Task: estimate the DFT-r2SCAN result for Ta$_{\mathrm{Hf}}$ in HfO$_2$ (P4$_2$/nmc, #137) (sublattice concentration 1/8).
Answer: total magnetic moment per cell 1 μB and maximum site-projected spin moment 0.721 μB

Q: What does DFT-r2SCAN give for a Ge(001) slab (P4$_3$2$_1$2, #96) (7.0 Å film with H-terminated surfaces) (remark: doubtful: it includes the strain energy of another functional's geometry)?
A: The surface formation energy with respect to the bulk and H$_2$ molecules is 0.436 J/m^2.

Q: What does PBE+D3(BJ) give for a sheet of ZrV2O6H2 (P-3m1) (1 layer)?
A: The calculated direct band gap is 2.823 eV.

Task: estimate the SCAN result for HgPbTe$_2$ (R3m, #160).
Answer: hole conductivity effective mass (directional harmonic mean) 0.402 m0

Task: estimate the PET-MAD-S 1.6+D3(BJ) (machine-learned potential) result for W$_3$S$_4$Se$_2$ (Cm, #8).
Answer: Voigt–Reuss–Hill shear modulus 36.92 GPa, E$_{Hill}$ 91.61 GPa and Poisson's ratio from the Hill-averaged bulk and shear moduli 0.241

Task: estimate the DFT-r2SCAN result for the (110) surface of zinc-blende CdSe (F-43m) (6.5 Å film).
Answer: mean distance to the closest neighbouring atom 2.608 angstrom, z$_{max}$ − z$_{min}$ of the slab's atomic positions 4.660 angstrom and shortest interatomic distance d$_{min}$ 2.589 angstrom

Task: estimate the PBE+D3(BJ) result for N$_{\mathrm{S}}$ (next to 3 Mo) in MoTaS$_4$ (P$\bar{6}$m2, #187) (sublattice concentration 1/16).
Answer: energy of substitution 2.10 eV

Task: estimate the DFT-PBE result for the (010) surface of CoFe (P21/m) (12.0 Å film).
Answer: mean distance to the closest neighbouring atom 2.407 angstrom, z$_{max}$ − z$_{min}$ of the slab's atomic positions 10.03 angstrom and shortest interatomic distance d$_{min}$ 2.373 angstrom

Q: What does DFT-PBE give for an Al$_4$Li$_5$(11$\bar{2}$0) slab (P$\bar{3}$m1, #164) (film thickness 4.5 Å)?
A: The mean distance to the closest neighbouring atom is 2.665 angstrom, the z$_{max}$ − z$_{min}$ of the slab's atomic positions is 3.372 angstrom and the shortest interatomic distance d$_{min}$ is 2.619 angstrom.

Q: What does DFT-PBEsol give for a zinc-blende BiGa(110) slab (film thickness 11.2 Å)?
A: The mean distance to the closest neighbouring atom is 2.727 angstrom, the z$_{max}$ − z$_{min}$ of the slab's atomic positions is 9.470 angstrom and the shortest interatomic distance d$_{min}$ is 2.707 angstrom.

Q: What does PBE+D3(BJ) give for MgZnAl4O8 (F-43m) (remark: doubtful: it includes the strain energy of another functional's geometry)?
A: The ΔH$_{mix}$ relative to ZnAl$_2$O$_4$ (Fd$\bar{3}$m) and MgAl$_2$O$_4$ (Fd$\bar{3}$m) is -1.587 meV per atom.

Q: What does rigid-ion Morse (force field) give for a cuprite Cu$_2$O(111) slab (film thickness 7.3 Å)?
A: The γ$_{surf}$ is 0.73 J/m^2.

Task: estimate the HSE06@PBE result for a sheet of HfS$_3$ (P2$_1$/m, #11) (number of layers: 1).
Answer: calculated band-gap energy 2.03 eV
In experiments on bulk HfS3 (ZrSe3 type, P21/m), the optical gap is 2.8 eV (optical absorption).

Q: What does DFT-PBE give for PtCs$_2$Cl$_3$I$_3$ (R3m, #160) (remark: without LO-TO splitting)?
A: The highest phonon wavenumber at q = 0 (without LO–TO splitting) is 282 cm^-1.

Q: What does DFT (LDA) give for the (11-20) surface of TaMoCN (P-6m2) (10.8 Å film)?
A: The density of electronic states g(E) within roughly 0.2 eV on either side of the Fermi level is 0.463 states/eV per atom.

Q: What does TPSS give for Ga2AlAs2Sb (P3m1) (remark: doubtful: the gap is so narrow that the bands may be crossed or inverted)?
A: The calculated band-gap energy is 0.03 eV.